Computed values

| Crystal | Space group | Case | Theory | Remark | Result |
|---|---|---|---|---|---|
| orthorhombic Pd5Ag2Cu2Sn3 intermetallic | No. 44 | -2.4% uniaxial strain along [001] | HISS | - | DOS near E_F (about ±0.4 eV) 0.276 states/eV per atom |
| tetragonal UCoSn5 intermetallic | No. 123 | - | GGA-PBEsol | - | volume 21.8 Å³/atom |
| trigonal BiNa3As6Se12 | No. 147 | - | HSE | - | ρ 4.416 g/cm3; average nearest-neighbor distance 2.501 angstrom; lattice parameter a 9.797 angstrom; c-axis length 7.579 angstrom; d_avg (Na site to first-shell neighbours) 3.553 angstrom |
| trigonal Co3Ag4Cu5 intermetallic | No. 156 | - | r²SCAN | - | net magnetic moment μ 0.46 Bohr magnetons per atom |
| tetragonal TiFe2In intermetallic | No. 123 | - | GGA-PBEsol | - | orbital part of the moment on the most strongly magnetic element 0.027 μB |
| tetragonal Mn3Au4In intermetallic | No. 139 | - | GGA-PBEsol | not the ground state | ρ 13.40 g/cm3; average nearest-neighbor distance 2.746 angstrom; lattice parameter a 4.480 angstrom; c-axis length 13.19 angstrom; average Au-site bond length (12 nearest neighbors) 2.904 angstrom |
| Rh4CuAl5 | P4/mmm | -1.2% biaxial strain in the (001) plane | r²SCAN | - | lattice parameter a 2.929 angstrom; c-axis length 15.14 angstrom; ρ 7.801 g/cm3; average nearest-neighbor distance 2.563 angstrom; minimum first-shell distance around Rh 2.564 angstrom; longest Rh bond length in the first coordination shell 2.572 angstrom |
| tetragonal Pt3PdCo4 intermetallic | No. 99 | no spin | GGA-PBEsol | - | lattice parameter a 2.640 angstrom; c-axis length 14.32 angstrom; ρ 15.43 g/cm3; average nearest-neighbor distance 2.529 angstrom |
| SrGaTaO5 | C2/c | - | GGA-PBEsol | without LO-TO splitting | maximum zone-center phonon frequency (no LO-TO splitting) 901 1/cm |
| orthorhombic YCoAl4 intermetallic | No. 63 | - | vdW-DF3-opt2 | - | DOS near E_F (about ±0.4 eV) 0.392 states/eV per atom |
| trigonal Hf3PtS8 (hafnium platinum sulfide) | No. 164 | - | MACE-MPA-0 (machine-learned potential) | doubtful: it includes the strain energy of another functional's geometry | heat of formation -1.26 eV atom⁻¹ |
| rhombohedral ZnHg4SeTe4 | No. 160 | - | Stillinger-Weber (force field) | - | volume 31.4 Å³/atom |
| NbCu7 | Fm-3m | -1.6% biaxial strain in the (001) plane | GGA-PBEsol | doubtful: the cells may be in different spin or electronic states, so their differences needn't come from the stated change | total energy per atom referenced to zero strain -1.041 meV/atom; average in-plane stress (tensile positive) -2.941 GPa |
| orthorhombic CsAgSe (cesium silver selenide) | No. 63 | - | GGA-PBEsol | - | computed E_g 1.82 eV |
| tetragonal Ba2LiIn7 intermetallic | No. 115 | - | r²SCAN | doubtful | DOS near E_F (about ±0.2 eV) 0.347 states/eV per atom |
| monoclinic Zn4SeTe2S | No. 8 | +1.6% uniaxial strain along [001] | optB88-vdW | - | electron band mass 0.10 mₑ |